Sc6TiAlN8 (Fm-3m, No. 225); MACE-MPA-0 (machine-learned potential); bulk modulus B_0 226 GPa
Ag4CaCdN2I2 (I4/mmm, No. 139); PET-OMAD-S (machine-learned potential); bulk modulus B_0 77 GPa
Ga3Al3AsP5 (Cm); GFN1-xTB (tight binding); bulk modulus B_0 62 GPa
Mg3Se2S (Cmc21, No. 36); GGA-PBEsol; bulk modulus B_0 51 GPa
ZnSc2N2F2 (F-43m); SevenNet-0 (machine-learned potential); bulk modulus B_0 107 GPa
Sc2AsPO8 (I-4m2); SevenNet-l3i5 (machine-learned potential); bulk modulus B_0 148 GPa
NiCuAl2 (P4/mmm, No. 123); GGA-PBEsol; bulk modulus B_0 152 GPa
InGa4As2P3 (P1, No. 1); GFN1-xTB (tight binding); bulk modulus B_0 67 GPa
Cs4Ba3Na5 (Amm2, No. 38); MACE-MPA-0 (machine-learned potential) (remark: doubtful: it relaxed to a cell whose proportions differ from the given one's by over 8%); bulk modulus B_0 4 GPa
alpha-Sn (Fd-3m); WC; bulk modulus B_0 43 GPa; vs observed: bulk modulus = 42.5 GPa (semiconducting form)
PbGe2Si3C6 (P31m, No. 157); GGA-PBEsol; bulk modulus B_0 186 GPa
Zr2NbC2N (P-3m1, No. 164); PET-OMAD-S (machine-learned potential); bulk modulus B_0 242 GPa
MgZnGe2O6 (R3, No. 146); rigid-ion Morse (force field); bulk modulus B_0 189 GPa
MgZnSiO4 (Imma, No. 74); rigid-ion Morse (force field); bulk modulus B_0 189 GPa
Ta4Co8Al3Ag (I4/mmm); PET-OMat-S (machine-learned potential); bulk modulus B_0 184 GPa
Ni2PAs (P-6m2); GGA-PBEsol; bulk modulus B_0 170 GPa